DFT results

LaTiSi$_{2}$ (Pmc2$_{1}$, no. 26) was studied in r2SCAN, where its D(E) averaged from about 0.4 eV below to about 0.4 eV above E$_{F}$ equals 0.717 states/eV per atom. HfCr2 (P63/mmc) was studied in r2SCAN, where its D(E) averaged from about 0.4 eV below to about 0.4 eV above E$_{F}$ equals 0.747 states/eV per atom. Within PBEsol, HfZr4Se10 (R-3m) is found to have a D(E) averaged from about 0.4 eV below to about 0.4 eV above E$_{F}$ of 0.345 states/eV per atom. Within PBEsol, neutral In$_{\mathrm{Sc}}$ in AuCu3-type ScIn$_{3}$ (32-atom cell) is found to have a D(E) averaged from about 0.4 eV below to about 0.4 eV above E$_{F}$ of 0.447 states/eV per atom.